gaseous IrH(hfac)(OH)(CO)2, hfac: hexafluoroacetylacetonate
functional: ωB97X-D3(BJ)
magnitude of the dipole moment: 3.02 D

gaseous As(NEtMe)2(OH), name: bis(ethylmethylamino)(hydroxy)arsine
functional: ωB97M-V without VV10//ωB97X-D3(BJ)
permanent electric dipole moment: 1.90 D